Simulation summary

- surface reaction CH3* → CH2* + H* on the Si-terminated IrSi(011) surface (axes b < a < c): RPBE//rev-vdW-DF2 (remark: not checked against measurements) energy change of the surface reaction, each species adsorbed on its own 0.86 eV
- activated complex in the gas-phase protolytic reaction TaF5 + HN(CH3)2 → Ta(N(CH3)2)F4 + HF, singlet PES: ωB97X-D3(BJ) magnitude of the imaginary wavenumber 152 cm⁻¹, overall charge on the first reactant's atoms by Hirshfeld (stockholder) partitioning -0.16 e
- CF2 on Ir(111) with one fcc-hollow O per four surface Ir atoms in a (2×2) arrangement, 0.98 intact molecules per nm²: r2SCAN+rVV10 (remark: at best metastable, as a reacted form is lower in r2SCAN+rVV10) d_min(C_ads-Ir_surf) 1.87 Å, largest Δd(C-F) on adsorption 0.002 Å
- cubic Y2O3, Ti substituting for Y (Ti_Y), charge state +1, at the Y site with 6 O neighbors at 2.28 Å: r²SCAN (remark: such values missed their lab check, which had only other elements) initial-state Y 3d core-level binding-energy shift relative to the perfect crystal, averaged over 6 atoms 3.5 Å from the defect center 0.40 eV, initial-state Y 3d core-level binding-energy shift relative to the perfect crystal, averaged over 3 atoms 4.0 Å from the defect center 0.31 eV
- the gas-phase dissociation VO(OH)3 → VO(OH)2 + OH: CCSD(T)//ωB97X-D3(BJ) (remark: not checked against measurements; some of this molecule's thresholds have a large triples correction) D_0 4.25 eV
- tetragonal MoSi2 (#139), In substituting for Si at the (110) stacking fault, rigid-body shift (1/4)[1-11]: RPBE on r2SCAN geometries (remark: not checked against measurements) segregation energy at the site closest to the fault plane (negative = bound) 0.004 eV, minimum segregation energy among sites near the fault, negative if attractive -0.045 eV
- O interstitial in amorphous Ga2O3, Fermi level at the CBM, chemical potential set by ½O2, site forming a peroxide-type O–O dimer in the 0 charge state, with Ga neighbors at 1.93 and 1.96 Å from one atom and 2.03 and 2.12 Å from the other: DD-PBE0 (remark: a learned potential made the glass; not checked against measurements, and a related check on crystals missed; a single hole may be bound too weakly; one site in one model; a lower form of another sort isn't counted) ΔEf (charge -1) -0.48 eV
- theta-Al2O3 (#12), aluminum–oxygen divacancy (Va_Al–Va_O), charge -2, spin 1/2, on the Al site with 4 O at a mean 1.77 Å and the O site with 3 Al at a mean 1.83 Å, about Cs symmetry, nucleus: O with 3 Al at 1.75 to 1.85 Å, 1.85 Å from the atom with the most spin, mean of 2 alike: HSE06 ¹⁷O Fermi contact term -36.1 MHz, A_dip(¹⁷O) (A∥ = A_iso + 2A_dip) -3.24 MHz, ¹⁷O nuclear quadrupole coupling e²Qq/h 4.08 MHz, asymmetry of the EFG tensor 0.32, N↑ − N↓ in the atom's Voronoi cell 0.033 electrons, net s-electron spin within the atom's projector augmented-wave sphere 0.004 electrons
- L10 PtZn: r2SCAN + spin-orbit coupling + Boltzmann transport (remark: the same calculation in r2SCAN missed its lab check) electron mean free path λ along a at 295 K, from the ρλ product and the phonon-limited resistivity 32.9 nm, c-axis electron mean free path at 295 K, ρλ/ρph 29.3 nm, current-weighted electron MFP along a at 295 K 34.7 nm, current-weighted electron mean free path along the c axis at 295 K 32.1 nm
- electron-capture-induced dissociation of vapor-phase Ga(PH3) into PH3 and Ga⁻: B2GP-PLYP-D3(BJ)//ωB97X-D3(BJ) (remark: not checked against measurements; an atom's spin-orbit lowering may be too small) thermochemical onset at 0 K 0.08 eV
- β-Si3N4(0001) with 6.0 F and 6.0 NH per nm², surface N atom (bonded to 3 Si; 2.7 Å below the surface's top heavy atom; one of 12 alike): r2SCAN ΔSCF on r2SCAN+rVV10 geometries (remark: its lab check passed, but had no case like this) N 1s BE (vs. E_vac, one-point calibration to experiment) 402.74 eV
- a-SiCN:H with 39 at.% H (modeled as Si36N22C28H54), reaction Si-CH3 + HF → Si-F + CH4 of one molecule with one Si-CH3 bond, site-averaged over 3 representative bonds: rev-vdW-DF2 on r2SCAN+rVV10 geometries (remark: barely checked against measurements; the glass is a bond-switching model; probably about 0.2 eV too low, to judge by coupled cluster on molecules) TS energy (relative to the isolated molecule and bare glass) 1.43 eV, activation barrier ΔE‡ referenced to the molecule's most stable precursor state at the bond 1.64 eV